Simulation summary

compound & case & theory & remark & result \\
\hline
a shorted capacitor of polar (Pca21) Hf0.5Zr0.5O2 (111) between Ru(0001) electrodes & 6 cation planes thick, ordered alloy, hcp Ru strained to fit the film, abrupt single-domain model, polarization counted from cubic fluorite, with Ta in place of the metal of the electrode's first plane at its top interface, polarized toward the top interface, at the interface that the polarization points toward & r²SCAN+rVV10 & not checked against measurements; the film became distorted at an interface & number of contacts per unit area between film O and electrode Ta atoms 17.7 per nm²; shortest O(film)–Ta(electrode) distance 2.11 Å; mean contact distance between the film's oxygen and the electrode's tantalum atoms 2.27 Å; number of contacts per unit area between film Zr and electrode Ta atoms 22.1 per nm²; shortest Zr(film)–Ta(electrode) distance 2.94 Å; mean contact distance between the film's zirconium and the electrode's tantalum atoms 3.46 Å \\
ferroelectric Pca2_1 Hf₀.₅Zr₀.₅O₂(001) film sandwiched between Ta-terminated TaN(111) electrodes under short-circuit conditions & 8 cation planes thick, ordered alloy, rock-salt TaN strained to fit the film, abrupt single-domain model, polarization counted from cubic fluorite, with 1/2 O removed and 1/2 F added for each outermost cation at its top interface, polarized away from the top interface, at the interface that the polarization points away from & r²SCAN+rVV10 & not checked against measurements & number of contacts per unit area between film O and electrode Ta atoms 10.1 per nm²; shortest O(film)–Ta(electrode) distance 2.08 Å; mean contact distance between the film's oxygen and the electrode's tantalum atoms 2.17 Å; number of contacts per unit area between film F and electrode Ta atoms 6.3 per nm²; shortest F(film)–Ta(electrode) distance 2.09 Å; mean contact distance between the film's fluorine and the electrode's tantalum atoms 2.31 Å \\